- tetragonal CdMgTe2 (P4/mmm): LDA frequency of the lowest Γ-point optical mode (negative values denote imaginary frequencies) 30.79 cm-1
- orthorhombic Ti2SO (Imm2), ε_[100] = -1%, uniaxial: MACE-MPA-0 (machine-learned potential) V/N 13.5 A^3/atom
- hexagonal NbNaS2 (P63/mmc): PBE (remark: without LO-TO splitting) highest optical phonon frequency at Γ 406 cm-1
- orthorhombic Cd4SeTe3 (Pmm2), -1.5% isotropic strain within the (100) plane: HSE06@PBE calculated minimum direct band gap 1.227 eV